Simulation summary

Q: What does r2SCAN+rVV10 give for the reaction SiMe3(NEt2) → C7H18NSi* + H* (by C-H scission; SiMe3(NEt2) = (diethylamino)trimethylsilane) on bare Ru(0001) (1.01 nm² cell)?
A: The q_B(reacting Ru, TS) from Bader charge analysis is 0.07 e, the q_B(reacting C, TS) from Bader charge analysis is -0.95 e and the q_B(reacting H, TS) from Bader charge analysis is -0.02 e.